Computed values

Task: estimate the PBEsol result for Hf1 Mn2 Mo1 O8 (space group Cmmm, No. 65).
Answer: formation energy -2.3 eV atom⁻¹

Q: What does SevenNet-0 (machine-learned potential) give for Al3 As1 Ga3 N5 (space group Pmm2, No. 25) (remark: doubtful: it relaxed to a cell whose proportions differ from the given one's by over 8%)?
A: The formation energy is -0.7 eV atom⁻¹.

Q: What does RPA@r2SCAN give for YRhH6 (space group R-3m)?
A: The formation energy is -0.4 eV atom⁻¹.

Q: What does PET-OMat-S (machine-learned potential) give for Ru4Al (space group I4/m)?
A: The formation energy is -0.1 eV atom⁻¹.

Q: What does WC give for Cr2 Mo2 Nb1 Ta1 (space group Imm2, No. 44) (remark: doubtful: it includes the strain energy of another functional's geometry)?
A: The formation energy is 0.0 eV atom⁻¹.

Q: What does SG4 give for Bi2 Ge1 In4 Te1 (space group I4̄2m, No. 121)?
A: The formation energy is 0.0 eV atom⁻¹.

Task: estimate the LDA result for C4 Fe4 U1 (space group I4/m, No. 87) (remark: doubtful: it includes the strain energy of another functional's geometry).
Answer: formation energy -0.1 eV atom⁻¹

Task: estimate the PBEsol result for Al1 La2 (space group Pnma, No. 62).
Answer: formation energy -0.2 eV atom⁻¹